amorphous Na2Si2O5, reaction Na-O + NH3 → Na-NH2 + H-O of one molecule with one Na-O bond, at one 2.33 Å bond picked as typical, with the attacked Na bonded to 5 O, and the leaving O to 1 Si and 3 Na at angles of 94°, 101° and 113° to the bond, at the transition state by r2SCAN+rVV10 (remark: a learned potential made the glass; other bonds change too; the attacked bond doesn't fully break) => net atomic charge on the attacked Na (Bader) 0.85 e, Bader charge of the leaving oxygen -1.49 e, QTAIM charge of the molecule's N atom -1.39 e, Bader charge on the transferred H atom 0.64 e